Simulation summary

[DFT (r2SCAN)] wz-AlN with a cation-site Sc concentration of 8.33%, (0001) layer biaxially strained by -2%, one Al44Sc4N48 quasirandom cell, no configurational averaging (remark: the same calculation in r2SCAN+rVV10 missed its lab check): electromechanical coupling coefficient k_t² = 4.7 %
[DFT (LDA)] silicon-doped wurtzite GaN (12.5% of the cation sites) with 4.17% compensating cation vacancies, no applied stress, one SQS realization with cell contents Ga40Si6N48 (remark: not checked against measurements): electromechanical coupling coefficient k_t² = 2.0 %
[DFT (LDA)] wurtzite Al0.67Sc0.33N with B on 16.7% of the cation sites, (0001) film at +3% biaxial strain, one quasi-random Al24Sc16B8N48 cell (remark: the same calculation in r2SCAN+rVV10 missed its lab check): electromechanical coupling coefficient k_t² = 26.3 %
[hybrid DFT (HSE06)] wz-ZnO with a cation-site Be concentration of 41.7%, no applied stress, one SQS realization with cell contents Zn28Be20O48 (remark: not checked against measurements): electromechanical coupling coefficient k_t² = 1.4 %
[DFT (r2SCAN)] Ca-Si co-doped wurtzite AlN with 16.7% Ca and 16.7% Si on the cation sites, (0001) layer biaxially strained by +3%, one Al32Ca8Si8N48 quasirandom cell, no configurational averaging (remark: the same calculation in r2SCAN+rVV10 missed its lab check): electromechanical coupling coefficient k_t² = 9.8 %
[DFT (r2SCAN)] anion-substituted WZ Al0.75Sc0.25N ([As] = 4.17% of anions), no applied stress, one SQS realization with cell contents Al36Sc12N46As2 (remark: the same calculation in r2SCAN+rVV10 missed its lab check): electromechanical coupling coefficient k_t² = 10.9 %
[DFT (r2SCAN)] wurtzite AlN with La on 16.7% of the cation sites, (0001) film at -2% biaxial strain, one quasi-random Al40La8N48 cell (remark: the same calculation in r2SCAN+rVV10 missed its lab check): electromechanical coupling coefficient k_t² = 1.7 %
[hybrid DFT (HSE06)] wurtzite GaN with Zn on 8.33% of the cation sites and Ge on 8.33% of the cation sites, stress-free, one quasi-random Ga40Zn4Ge4N48 cell (remark: not checked against measurements): electromechanical coupling coefficient k_t² = 1.4 %
[DFT (r2SCAN)] wurtzite Al0.75Sc0.25N with Ca on 18.8% of the cation sites and compensating vacancies on 6.25% of the N sites, stress-free, one quasi-random Al27Sc12Ca9N45 cell (remark: the same calculation in r2SCAN+rVV10 missed its lab check): electromechanical coupling coefficient k_t² = 21.1 %
[DFT-PBEsol] Ca-Nb co-doped wurtzite GaN with 4.17% Ca and 2.08% Nb on the cation sites, no applied stress, one SQS realization with cell contents Ga45Ca2NbN48 (remark: not checked against measurements): electromechanical coupling coefficient k_t² = 1.9 %
[r2SCAN+rVV10] wurtzite AlN with Mg on 16.7% of the cation sites and Si on 16.7% of the cation sites, (0001) film at +2% biaxial strain, one quasi-random Al32Mg8Si8N48 cell (remark: this method missed its lab check): electromechanical coupling coefficient k_t² = 12.0 %
[DFT-PBEsol] yttrium-doped wurtzite ZnO (8.33% of the cation sites) with 4.17% compensating cation vacancies, no applied stress, one SQS realization with cell contents Zn42Y4O48 (remark: not checked against measurements; functionals disagree widely): electromechanical coupling coefficient k_t² = 4.8 %
[DFT-PBEsol] wurtzite GaN with Sc on 33.3% of the cation sites, (0001) film at 0% biaxial strain, one quasi-random Ga32Sc16N48 cell (remark: not checked against measurements): electromechanical coupling coefficient k_t² = 9.6 %
[hybrid DFT (HSE06)] Li-Hf co-doped wurtzite GaN with 8.33% Li and 16.7% Hf on the cation sites, no applied stress, one SQS realization with cell contents Ga36Hf8Li4N48 (remark: not checked against measurements): electromechanical coupling coefficient k_t² = 8.0 %
[DFT (r2SCAN)] wz-GaN with a cation-site La concentration of 8.33%, (0001) layer biaxially strained by +3%, one Ga44La4N48 quasirandom cell, no configurational averaging (remark: not checked against measurements): electromechanical coupling coefficient k_t² = 4.3 %
[hybrid DFT (HSE06)] Ca-Sn co-doped wurtzite AlN with 12.5% Ca and 12.5% Sn on the cation sites, no applied stress, one SQS realization with cell contents Al36Ca6Sn6N48 (remark: the same calculation in r2SCAN+rVV10 missed its lab check): electromechanical coupling coefficient k_t² = 7.8 %